Simulation summary

Within r²SCAN, a Mn<sub>Mg</sub> center in MgNiN [#131] (1 in 8) (remark: doubtful) is found to have a density of states within about 0.4 eV of the Fermi level of 0.363 states/eV per atom, a spin polarisation near the Fermi level of -56.84 %, a net spin moment of the cell of 2.876 μB and a largest spin moment on one atom of 3.334 μB. MoCo<sub>2</sub>Al [#123] was studied in GAM, where its density of states within about 0.4 eV of the Fermi level equals 0.681 states/eV per atom. GaSn<sub>15</sub>Si<sub>12</sub>Ge<sub>20</sub> [#1] was studied in r²SCAN, where its density of states within about 0.4 eV of the Fermi level equals 0.092 states/eV per atom. Within GGA-PBEsol, a neutral Ba<sub>Sr</sub> center in BaSrZnAl [#160] (28-atom cell) is found to have a density of states within about 0.4 eV of the Fermi level of 1.015 states/eV per atom. A Mn<sub>Co</sub> center in CoSn<sub>2</sub> [#140] (1 in 8) was studied in GGA-PBEsol, where its density of states within about 0.4 eV of the Fermi level equals 0.554 states/eV per atom, its spin polarisation near the Fermi level equals -4.52 %, its net spin moment of the cell equals 1.828 μB and its largest spin moment on one atom equals 2.439 μB. CoAgCu [#10] was studied in HSE, where its density of states within about 0.4 eV of the Fermi level equals 0.259 states/eV per atom, its spin polarisation near the Fermi level equals -22.31 % and its largest spin moment on one atom equals 2.293 μB. Within HSE12, VHf2TaC4 [R-3m] is found to have a density of states within about 0.4 eV of the Fermi level of 0.235 states/eV per atom. Within GGA-PBEsol, Cd substituting for Mg (10-fold site) in BaMg8Al4 [I4/mmm] (1 in 32) is found to have a density of states within about 0.4 eV of the Fermi level of 0.398 states/eV per atom. Y2RhGa6 [P-3] was studied in r²SCAN, where its density of states within about 0.4 eV of the Fermi level equals 0.513 states/eV per atom. Within LDA, CuAuAgIn<sub>2</sub>Sn [#25] is found to have a density of states within about 0.4 eV of the Fermi level of 0.339 states/eV per atom and an energy of mixing from Au2AgIn2Sn and Cu2AgIn2Sn in the P-4m2 structure of 4.840 meV/atom. Within optB88-vdW, Rh<sub>5</sub>Pt<sub>7</sub> [#12] is found to have a density of states within about 0.4 eV of the Fermi level of 1.611 states/eV per atom. Bi substituting for Ge in Fe3Ge [Pm-3m] (1 in 8) was studied in rev-vdW-DF2, where its density of states within about 0.4 eV of the Fermi level equals 1.013 states/eV per atom, its spin polarisation near the Fermi level equals -53.14 %, its net spin moment of the cell equals 49 μB and its largest spin moment on one atom equals 2.098 μB. Zn substituting for Cu in ScPd2Cu [P4/mmm] (1 in 8) was studied in GGA-PBEsol, where its density of states within about 0.4 eV of the Fermi level equals 0.458 states/eV per atom. Within LDA, Y<sub>2</sub>Cu<sub>2</sub>Se [#187] is found to have a density of states within about 0.4 eV of the Fermi level of 0.614 states/eV per atom. A neutral Rh<sub>Pt</sub> center in ScRhPtZn [#216] (32-atom cell) was studied in LDA (remark: doubtful), where its density of states within about 0.4 eV of the Fermi level equals 0.315 states/eV per atom. Ta<sub>4</sub>Cu<sub>3</sub> [#191] was studied in HSEsol, where its density of states within about 0.4 eV of the Fermi level equals 0.585 states/eV per atom.